Simulation summary

* monoclinic Ag1 Au1 Cu2 Dy4 Se6 Sr4 Te6 in Pm: r2SCAN+rVV10 enthalpy of formation -1.61 eV atom⁻¹
* tetragonal Cu1 Fe1 Se2 in P-42m: DFT-HSE06 calculated electronic band gap 1.54 eV
* monoclinic Al1 La1 N2 in C2/c: DFT-HSE06 (remark: without LO-TO splitting) highest-frequency Γ mode without LO–TO splitting 877 cm^-1
* Ge4Te3Se in P2/c: r2SCAN+rVV10 ρ 6.04 g/cm3, formation energy ΔEcp relative to the most competing phases 60 meV atom⁻¹, E_coh 3.36 eV atom⁻¹
* tetragonal Cu1 F4 Y1 in P4/nbm: DFT-r2SCAN enthalpy of formation -3.29 eV atom⁻¹
* tetragonal Ga9 Rh2 Sc1 in I4/m: DFT-r2SCAN shear modulus μ 33 GPa, Young's modulus E 89 GPa
* monoclinic S1 Se2 in C2, temperature: 300: r2SCAN+rVV10 largest eigenvalue of κ_lat (r2SCAN, phonon BTE, T = 300 K) 3.88 W/(m K), isotopically pure average lattice thermal conductivity at room temperature (r2SCAN, BTE) 1.85 W/(m K), relative weight of four-phonon processes in the scattering of heat-conducting phonons at room temperature (r2SCAN Boltzmann transport) 11.5 %, Λ50 at room temperature (phonon BTE, r2SCAN) 10.7 nm, r2SCAN-BTE κl ∥ a at room temperature 0.92 W/(m K), phonon thermal conductivity along b at room temperature from r²SCAN Boltzmann transport calculations 0.68 W/(m K)
* A15 W3Si in Pm-3n: G₀W₀@r2SCAN hot-electron lifetime at 2 eV (G0W0) 13.8 fs, inelastic mean free path of electrons at 2 eV from one-shot GW 5.6 nm, inelastic mean free path of electrons at 5 eV from one-shot GW 1.2 nm, τh at 2 eV (G₀W₀) 17.7 fs, inelastic mean free path (IMFP) of 2 eV holes from G₀W₀ 5.5 nm